* Si: silicon with 5 H added, structure 2e5363: DFT (r2SCAN) net change in energy since the start -0.41 eV